- amorphous-phase Hf2Si2O5N2, reaction Si-O + HF → Si-F + H-O of one molecule with one Si-O bond, at one 1.68 Å bond picked as typical, with the attacked Si bonded to 2 O and 2 N, and the leaving O to 1 Si and 2 Hf at angles of 92° and 127° to the bond: r2SCAN on r2SCAN+rVV10 geometries (remark: barely checked against measurements; a learned potential made the glass; other bonds change too; probably about 0.2 eV too low, to judge by coupled cluster on molecules; the search is unsure in glasses with a metal; the highest of 2 saddles; the attacked bond doesn't fully break; a higher saddle may lie on the way) energy of the transition state with respect to the separated reactants (free molecule and glass) 0.95 eV, reaction barrier measured from the molecule's most stable state beside the bond 1.19 eV
- bare TiN(100) slab, reaction Ru(PhEt)(Et-chd) → Ru(PhEt)* + Et-chd* (Ru(PhEt)(Et-chd) = (1-ethyl-1,4-cyclohexadiene)(ethylbenzene)ruthenium), 1.16 nm² cell: optB88-vdW//r2SCAN+rVV10 (remark: r2SCAN+rVV10 missed its lab check on barriers; a lower path may exist; crowded by its periodic images; other bonds change too; the saddle may be that of another motion) transition-state level, with the zero of energy at the separated reactants -0.02 eV
- amorphous HfO2 with 6.7 OH per nm², reaction [C4H9S]* + Hf(MeCp)2Me2 → Me* + [C4H9S]Hf(MeCp)2Me (Hf(MeCp)2Me2 = dimethylbis(methylcyclopentadienyl)hafnium) at a full inhibitor layer of butanethiol (bound by BuSH + OH* → C4H9S* + H2O; 3.3 per nm²), less one molecule per cell,, 1.19 nm² cell: optB88-vdW//r2SCAN+rVV10 (remark: not checked against measurements; one patch of a glass that a learned potential made) transition-state level, with the zero of energy at the separated reactants 0.23 eV, activation barrier from the adsorbed state 1.40 eV, ΔE, separated reactants → adsorbed products 0.19 eV, reaction energy between isolated reactants and isolated products 1.61 eV
- methylated amorphous SiO2 (a model of SiOCH), with 2.8 Si-CH3 and 1.4 OH per nm², reaction O-H* + Ru(EtCp)2 → O-Ru(EtCp)* + EtCpH (Ru(EtCp)2 = bis(ethylcyclopentadienyl)ruthenium) at a full inhibitor layer of (tert-butyl)(dimethylamino)dimethylsilane (bound by SiMe2(tBu)(NMe2) + H* → SiC6H15* + C2H7N; 0.7 per nm²), 1.45 nm² cell: optB88-vdW//r2SCAN+rVV10 (remark: not checked against measurements; one patch of a glass that a learned potential made; the slab may have a lower form) transition-state level, with the zero of energy at the separated reactants 1.35 eV, activation barrier from the adsorbed state 2.44 eV, TS energy on the inhibited surface relative to that on the uninhibited surface, each at its best site 0.54 eV, ΔE, separated reactants → adsorbed products 0.54 eV, reaction energy between isolated reactants and isolated products 2.09 eV
- a-Si3N4 with an areal density of 4.3 per nm² for NH2 and 4.3 per nm² for NH, reaction [C2H2N3]* + HfCl4 → Cl* + [C2H2N3]HfCl3 at a full inhibitor layer of 1,2,4-triazole (bound by triazole + NH2* → C2H2N3* + NH3; 3.4 per nm²), less one molecule per cell,, 1.16 nm² cell: ωB97M-V//r2SCAN+rVV10 (remark: not checked against measurements; from a constrained structure, not a true saddle; its edge-sharing tetrahedra may be unusually reactive; one patch of a glass that a learned potential made; the slab has a lower form) transition-state level, with the zero of energy at the separated reactants 0.02 eV, activation barrier from the adsorbed state 2.26 eV
- pristine C54-TiSi2(001), reaction HfCp2Cl2 → Hf(C5H5)Cl2* + C5H5* (with further changes of bonds; HfCp2Cl2 = dichlorobis(cyclopentadienyl)hafnium), 1.57 nm² cell: RPBE//r2SCAN+rVV10 (remark: r2SCAN+rVV10 missed its lab check on barriers; a higher saddle may lie on the way; other bonds change too; the saddle may be that of another motion; the slab has a lower form) transition-state level, with the zero of energy at the separated reactants -0.16 eV, largest barrier from any local minimum along the path 0.04 eV
- Mo(110) (clean surface), reaction MoO2Cl2 → MoO2Cl* + Cl* at a full inhibitor layer of 1-hexyne (bound by BuCCH → C6H9* + ½ H2; 5.9 per nm²), 1.54 nm² cell: rev-vdW-DF2//r2SCAN+rVV10 (remark: not checked against measurements; the inhibitors move aside, over an unknown barrier; the top may be a constrained point on the way into the layer) transition-state level, with the zero of energy at the separated reactants 2.03 eV
- amorphous Al2O3 with 7.2 OH per nm², reaction O-[C4H11Si]* + MoCl5 → O-MoCl4* + [C4H11Si]Cl at a full inhibitor layer of butylsilane (bound by SiH3(nBu) + H* → SiC4H11* + H2; 2.7 per nm²), 1.11 nm² cell: HSE06-D3(BJ)//r2SCAN+rVV10 (remark: not checked against measurements; an unconfirmed saddle; one patch of a glass that a learned potential made; the slab has a lower form) transition-state level, with the zero of energy at the separated reactants -0.69 eV, activation barrier from the adsorbed state 0.58 eV
- methyl-terminated OSG (SiCOH) with Me/Si ≈ 0.33 (Si30C10O55H30 cell), reaction Si-CH3 + HF → Si-F + CH4 of one molecule with one Si-CH3 bond, at one 1.84 Å bond picked for a low transition state, with the attacked Si bonded to 3 O and 1 C, and the leaving C to 3 H and 1 Si at angles of 110°, 111° and 112° to the bond: PBE0-D3(BJ) on r2SCAN+rVV10 geometries (remark: barely checked against measurements; the glass is a bond-switching model; probably about 0.2 eV too low, to judge by coupled cluster on molecules) energy of the transition state with respect to the separated reactants (free molecule and glass) 1.38 eV, reaction barrier measured from the molecule's most stable state beside the bond 1.73 eV
- carbon-doped oxide (SiCOH) with two CH3 for every three Si (amorphous Si27C18O45H54 model), reaction Si-O + H2 → Si-H + H-O of one molecule with one Si-O bond, at one 1.61 Å bond picked as typical, with the attacked Si bonded to 4 O, and the leaving O to 2 Si at an angle of 145° to the bond: r2SCAN on r2SCAN+rVV10 geometries (remark: barely checked against measurements; the glass is a bond-switching model; probably about 0.2 eV too low, to judge by coupled cluster on molecules) energy of the transition state with respect to the separated reactants (free molecule and glass) 2.77 eV, reaction barrier measured from the molecule's most stable state beside the bond 2.80 eV
- bare Co(0001), reaction Ru(tmm)(CO)3 → C7H5O3Ru* + H* (by C-H scission; Ru(tmm)(CO)3 = tricarbonyl(trimethylenemethane)ruthenium), 0.84 nm² cell: r2SCAN+rVV10 (remark: this method missed its lab check on barriers) transition-state level, with the zero of energy at the separated reactants -2.39 eV
- Ru(0001) (clean surface), reaction Hf(NMe2)4 → Hf(NMe2)3* + NMe2* (Hf(NMe2)4 = tetrakis(dimethylamido)hafnium) at a full inhibitor layer of HCOOH (bound by HCOOH → CHO2* + ½ H2; 7.6 per nm²), less one molecule per cell,, 1.57 nm² cell: optB88-vdW//r2SCAN+rVV10 (remark: not checked against measurements; the inhibitors move aside, over an unknown barrier) transition-state level, with the zero of energy at the separated reactants 0.34 eV, activation barrier from the adsorbed state 1.43 eV, TS energy on the inhibited surface relative to that on the uninhibited surface, each at its best site 2.90 eV, ΔE, separated reactants → adsorbed products -0.80 eV
- a-SiC:H (42 at.% H, Si40C44H60), reaction Si-Si + HCl → Si-Cl + H-Si of one molecule with one Si-Si bond, at one 2.4 Å bond picked for a low transition state, with the attacked Si bonded to 3 C and 1 Si, and the leaving Si to 3 C and 1 Si at angles of 96°, 101° and 118° to the bond: rev-vdW-DF2 on r2SCAN+rVV10 geometries (remark: barely checked against measurements; the glass is a bond-switching model; probably about 0.2 eV too low, to judge by coupled cluster on molecules) energy of the transition state with respect to the separated reactants (free molecule and glass) 0.29 eV, reaction barrier measured from the molecule's most stable state beside the bond 0.56 eV
- silicon (100) surface, 2×1 dimer reconstruction, with one hydrogen atom on each dimer atom, reaction Si-H* + SiH3(NSi2H6) → Si-NSi2H6* + SiH4, 1.18 nm² cell: ωB97M-V//r2SCAN+rVV10 with a CCSD(T) cluster correction (remark: r2SCAN+rVV10 missed its lab check on barriers; the saddle covers only part of the step) transition-state level, with the zero of energy at the separated reactants 1.27 eV
- hydrogenated amorphous silicon carbonitride (SiCN:H) with 21% H (modelled as Si46N32C26H28), reaction Si-H + H2O → Si-OH + H2 of one molecule with one Si-H bond, lowest found in a search over such bonds: r2SCAN on r2SCAN+rVV10 geometries (remark: barely checked against measurements; the glass is a bond-switching model; this glass's gap and easiest reactions may be those of defects; probably about 0.2 eV too low, to judge by coupled cluster on molecules) energy of the transition state with respect to the separated reactants (free molecule and glass) 0.98 eV
- BPSG oxide with atomic ratios B/Si = 3/14 and P/Si = 2/14 (simulation cell Si28B6P4O75), reaction B-O + H2 → B-H + H-O of one molecule with one B-O bond, at one 1.35 Å bond picked for a low transition state, with the attacked B bonded to 3 O, and the leaving O to 1 B and 1 Si at an angle of 134° to the bond: rev-vdW-DF2 on r2SCAN+rVV10 geometries (remark: barely checked against measurements; the glass is a bond-switching model; probably about 0.2 eV too low, to judge by coupled cluster on molecules; the highest of 2 saddles; the attacked bond doesn't fully break) energy of the transition state with respect to the separated reactants (free molecule and glass) 0.87 eV, reaction barrier measured from the molecule's most stable state beside the bond 0.67 eV
- disordered RuO2 adlayer on Ru(0001) with surface OH coverage of 3.8 per nm² (model of native RuOx on Ru), reaction MoCl5 → MoCl4* + Cl* at a full inhibitor layer of (dimethylamino)trimethylsilane (bound by SiMe3(NMe2) + H* → SiC3H9* + C2H7N; 2.5 per nm²), less one molecule per cell,, 1.57 nm² cell: r2SCAN+rVV10 (remark: not checked against measurements; one patch of a glass that a learned potential made) transition-state level, with the zero of energy at the separated reactants -1.41 eV, activation barrier from the adsorbed state 0.12 eV, TS energy on the inhibited surface relative to that on the uninhibited surface, each at its best site 0.84 eV, ΔE, separated reactants → adsorbed products -1.48 eV
- amorphous-phase Zr2Al2O7, reaction Al-O + NH3 → Al-NH2 + H-O of one molecule with one Al-O bond, at one 1.78 Å bond picked as typical, with the attacked Al bonded to 5 O, and the leaving O to 2 Al and 1 Zr at angles of 95° and 136° to the bond: r2SCAN on r2SCAN+rVV10 geometries (remark: barely checked against measurements; a learned potential made the glass; other bonds change too; probably about 0.2 eV too low, to judge by coupled cluster on molecules; the search is unsure in glasses with a metal; the attacked bond doesn't fully break; includes a lasting rearrangement of the glass) energy of the transition state with respect to the separated reactants (free molecule and glass) 2.93 eV
- W(110) (clean surface), reaction HfCl4 → HfCl3* + Cl* at a full inhibitor layer of bis(dimethylamino)dimethylsilane (bound by SiMe2(NMe2)2 → SiC4H12N* + C2H6N*; 1.3 per nm²), less one molecule per cell,, 1.48 nm² cell: r2SCAN+rVV10 (remark: not checked against measurements) transition-state level, with the zero of energy at the separated reactants -2.75 eV, activation barrier from the adsorbed state 0.20 eV, TS energy on the inhibited surface relative to that on the uninhibited surface, each at its best site 0.27 eV, ΔE, separated reactants → adsorbed products -2.85 eV
- amorphous TiSi2O6, reaction Ti-O + H2O → Ti-OH + H-O of one molecule with one Ti-O bond, mean over 3 typical bonds: r2SCAN on r2SCAN+rVV10 geometries (remark: barely checked against measurements; a learned potential made the glass; probably about 0.2 eV too low, to judge by coupled cluster on molecules; the search is unsure in glasses with a metal; at some sites the attacked bond doesn't fully break; at some sites a higher saddle may lie on the way) energy of the transition state with respect to the separated reactants (free molecule and glass) 0.57 eV
- amorphous SiO_x (x = 1.75) in a supercell of composition Si40O70, reaction Si-O + NH3 → Si-NH2 + H-O of one molecule with one Si-O bond, at one 1.61 Å bond picked as typical, with the attacked Si bonded to 4 O, and the leaving O to 2 Si at an angle of 142° to the bond: r2SCAN on r2SCAN+rVV10 geometries (remark: barely checked against measurements; the glass is a bond-switching model; probably about 0.2 eV too low, to judge by coupled cluster on molecules) energy of the transition state with respect to the separated reactants (free molecule and glass) 1.88 eV
- hydroxylated m-ZrO2(-111), bridging OH coverage 4.5 nm⁻², reaction O-H* + HfCl4 → O-HfCl3* + HCl at a full inhibitor layer of (dimethylamino)trimethylsilane (bound by SiMe3(NMe2) + H* → SiC3H9* + C2H7N; 3.0 per nm²), less one molecule per cell,, 1.33 nm² cell: optB88-vdW//r2SCAN+rVV10 (remark: not checked against measurements) transition-state level, with the zero of energy at the separated reactants -1.39 eV, activation barrier from the adsorbed state 0.57 eV, TS energy on the inhibited surface relative to that on the uninhibited surface, each at its best site 0.72 eV, ΔE, separated reactants → adsorbed products -1.81 eV, reaction energy between isolated reactants and isolated products -1.49 eV
- a-SiCN:H with 39 at.% H (modeled as Si36N22C28H54), reaction Si-N + HBr → Si-Br + H-N of one molecule with one Si-N bond, mean over 3 typical bonds: PBE0-D3(BJ) on r2SCAN+rVV10 geometries (remark: barely checked against measurements; the glass is a bond-switching model; probably about 0.2 eV too low, to judge by coupled cluster on molecules; many such bonds gave no path) energy of the transition state with respect to the separated reactants (free molecule and glass) 0.43 eV
- Cu(111) (clean surface), reaction Hf(NMe2)4 → C8H23HfN4* + H* (by C-H scission; Hf(NMe2)4 = tetrakis(dimethylamido)hafnium) at a full inhibitor layer of (dimethylamino)dimethyl(octyl)silane (bound by SiMe2(nOct)(NMe2) → SiC12H28N* + ½ H2; 1.3 per nm²), 1.48 nm² cell: r2SCAN+rVV10 (remark: not checked against measurements; an unconfirmed saddle; the inhibitors move aside, over an unknown barrier) transition-state level, with the zero of energy at the separated reactants 0.54 eV, activation barrier from the adsorbed state 1.29 eV